First-principles data

| compound | case | theory | remark | result |
|---|---|---|---|---|
| amorphous oxide with a metal composition of In:Ga:Zn = 1:4:1 | O atom (bonded to 2 In and 2 Ga; 3.13 Å from the defect) at interstitial H (charge -1; as a hydroxyl; nearest metals Ga at 2.4 Å, Ga at 2.5 Å, Ga at 2.9 Å, In at 3.1 Å and Ga at 3.3 Å) | LAK on r2SCAN geometries | such values missed their lab check; a learned potential made the glass; metals trap two of the electrons, and in HSE06 such forms are almost never as stable as charge +1 | C_Q (e²qQ/h) of ¹⁷O 2.51 MHz |
| InGaZnO4 in a low-density amorphous state at 4.75 g/cm³ | O atom (bonded to 1 In, 1 Ga and 1 Zn; 3.19 Å from the defect) at interstitial H (charge -1; as a hydroxyl; nearest metals Ga at 2.4 Å, In at 2.5 Å, Zn at 2.7 Å, In at 2.9 Å and In at 3.0 Å) | r2SCAN | such values missed their lab check; a learned potential made the glass; metals trap two of the electrons, and in HSE06 such forms are almost never as stable as charge +1 | C_Q (e²qQ/h) of ¹⁷O 4.51 MHz; η_Q 0.75 |
| amorphous oxide with a metal composition of In:Ga:Zn = 2:3:1 | O atom (bonded to 2 Ga and 1 Zn at 1.85 to 1.97 Å), pristine, quenched model 1 | LAK on r2SCAN geometries | such values missed their lab check; a learned potential made the glass | C_Q (e²qQ/h) of ¹⁷O 5.14 MHz |
| amorphous oxide with a metal composition of In:Ga:Zn = 1:3:2 | O atom (bonded to 2 In and 1 Ga at 1.86 to 2.27 Å), pristine, quenched model 5 | LAK on r2SCAN geometries | such values missed their lab check; a learned potential made the glass | C_Q (e²qQ/h) of ¹⁷O 4.10 MHz |
| amorphous oxide with a metal composition of In:Ga:Zn = 4:2:3 | O atom (bonded to 1 In, 1 Ga and 1 Zn; 2.97 Å from the defect) at interstitial H (charge -1; as H on metal; nearest metals In at 1.9 Å, In at 2.1 Å, In at 3.0 Å, Zn at 3.3 Å and Ga at 3.6 Å) | HSE06 on r2SCAN geometries | such values missed their lab check; a learned potential made the glass; usually not the lowest form at this charge; the sign means little, as η is near 1 | C_Q (e²qQ/h) of ¹⁷O 4.84 MHz |
| amorphous oxide with a metal composition of In:Ga:Zn = 3:1:2 | O atom (bonded to 3 In and 1 Zn; 3.83 Å from the defect) at interstitial H (charge -1; as H on metal; nearest metals Ga at 1.7 Å, In at 1.9 Å, Zn at 2.2 Å, Ga at 3.0 Å and In at 3.4 Å) | HSE06 on r2SCAN geometries | such values missed their lab check; a learned potential made the glass; the structure isn't a minimum in HSE06; usually not the lowest form at this charge | C_Q (e²qQ/h) of ¹⁷O 2.10 MHz |
| amorphous oxide with a metal composition of In:Ga:Zn = 1:1:2 | O atom (bonded to 1 Ga and 3 Zn; 2.90 Å from the defect) at an O vacancy (charge +2; the missing O was bonded to 1 In, 1 Ga and 2 Zn; nearest metals Zn at 1.7 Å, In at 2.3 Å, Ga at 2.5 Å, Zn at 3.1 Å and Zn at 3.3 Å) | r2SCAN | such values missed their lab check; a learned potential made the glass; includes a lasting rearrangement of the glass | C_Q (e²qQ/h) of ¹⁷O 2.71 MHz; η_Q 0.72 |
| amorphous oxide with a metal composition of In:Ga:Zn = 2:2:1 | O atom (of a hydroxyl; neighbours In at 2.17 Å (which has 6 O), In at 2.24 Å (6 O), In at 2.28 Å (6 O); H at 0.988 Å; 0.99 Å from the defect) at interstitial H (charge +1; as a hydroxyl; nearest metals In at 2.3 Å, Ga at 2.6 Å, In at 2.6 Å, In at 2.7 Å and Ga at 2.9 Å) | r2SCAN | such values missed their lab check; a learned potential made the glass | C_Q (e²qQ/h) of ¹⁷O -4.36 MHz; η_Q 0.66 |
| amorphous In-Ga-Zn oxide (In:Ga:Zn = 4:1:1) | O atom (bonded to 3 In and 1 Zn at 2.10 to 2.15 Å), defect-free, quenched sample 1 | r2SCAN with semicore states | such values missed their lab check; a learned potential made the glass | C_Q (e²qQ/h) of ¹⁷O 2.27 MHz |
| amorphous Ga2O3 | O atom (bonded to 3 Ga; 3.26 Å from the defect) at an O vacancy (charge +2; the missing O was bonded to 3 Ga; nearest metals Ga at 2.4 Å, Ga at 2.4 Å, Ga at 3.0 Å, Ga at 3.2 Å and Ga at 3.5 Å) | LAK on r2SCAN geometries | such values missed their lab check; a learned potential made the glass; includes a lasting rearrangement of the glass | C_Q (e²qQ/h) of ¹⁷O 3.83 MHz |
| amorphous In-Zn oxide (In:Zn = 1:3) | O atom (bonded to 4 Zn; 2.74 Å from the defect) at an O vacancy holding one H (charge +1; as H on metal; the missing O was bonded to 2 In and 1 Zn; nearest metals Zn at 1.8 Å, In at 2.1 Å, Zn at 2.7 Å, In at 2.7 Å and Zn at 2.9 Å) | r2SCAN | such values missed their lab check; a learned potential made the glass; includes a lasting rearrangement of the glass | C_Q (e²qQ/h) of ¹⁷O 2.71 MHz; η_Q 0.57 |
| amorphous In2O3 | O atom (bonded to 4 In; 3.41 Å from the defect) at interstitial H (charge -1; as a hydroxyl; nearest metals In at 2.6 Å, In at 2.7 Å, In at 2.7 Å, In at 2.8 Å and In at 2.9 Å) | LAK on r2SCAN geometries | such values missed their lab check; a learned potential made the glass; it may ionize in a larger cell; metals trap two of the electrons, and in HSE06 such forms are almost never as stable as charge +1 | C_Q (e²qQ/h) of ¹⁷O -1.55 MHz |
| amorphous oxide with a metal composition of In:Ga:Zn = 2:1:1 | O atom (bonded to 2 In and 1 Ga at 1.84 to 2.12 Å), pristine, quenched model 3 | LAK on r2SCAN geometries | such values missed their lab check; a learned potential made the glass | C_Q (e²qQ/h) of ¹⁷O 4.42 MHz |
| a-InZnO (In:Zn = 1:2) | O atom (bonded to 1 In and 3 Zn; 3.23 Å from the defect) at an O vacancy (charge 0; the missing O was bonded to 1 In and 3 Zn; nearest metals In at 1.3 Å, Zn at 1.7 Å, Zn at 2.4 Å, Zn at 2.6 Å and Zn at 3.5 Å) | HSE06 on r2SCAN geometries | such values missed their lab check; a learned potential made the glass | C_Q (e²qQ/h) of ¹⁷O -3.14 MHz |
| a-InZnO (In:Zn = 2:1) | O atom (bonded to 2 In and 2 Zn; 2.68 Å from the defect) at interstitial H (charge -1; as H on metal; nearest metals Zn at 1.7 Å, In at 1.8 Å, Zn at 3.0 Å, In at 3.2 Å and In at 3.3 Å) | HSE06 on r2SCAN geometries | such values missed their lab check; a learned potential made the glass; usually not the lowest form at this charge | C_Q (e²qQ/h) of ¹⁷O 2.69 MHz |
| amorphous In-Ga oxide (In:Ga = 2:1) | O atom (bonded to 2 In and 1 Ga; to 3 In and 1 Ga without the defect; 1.81 Å from the defect) at interstitial H (charge +1; as a hydroxyl; nearest metals Ga at 2.4 Å, In at 2.4 Å, Ga at 2.6 Å, Ga at 2.6 Å and In at 2.8 Å) | LAK on r2SCAN geometries | such values missed their lab check; a learned potential made the glass; includes a lasting rearrangement of the glass | C_Q (e²qQ/h) of ¹⁷O -3.09 MHz |